1. SiMe3(NMe2) adsorbed on amorphous SiO2 with 4.1 Si-CH3 per nm², associative (non-dissociative) adsorption at 0.69 nm⁻²: RPA@PBEsol//r²SCAN+rVV10 (remark: not checked against measurements; one small patch, and a learned potential made the glass) adsorption energy (negative if bound) -0.43 eV
2. atomic S on the (2×1)-reconstructed silicon (100) surface whose dimers each carry one OH and one H, with OH always on the same side of the row, adsorbate density 0.85 nm^-2: r²SCAN+rVV10 (remark: not checked against measurements; a bond of the surface opens) adsorption energy (negative if bound) -4.66 eV
3. aniline adsorbed on aminated monoclinic HfO2(001), with 3.8 bridging NH2 and 3.8 bridging OH per nm², associative (non-dissociative) adsorption at 0.95 nm⁻²: RPA+rSE@PBEsol//r²SCAN+rVV10 (remark: not checked against measurements; the surface is metastable, as it has a lower form) adsorption energy (negative if bound) -1.02 eV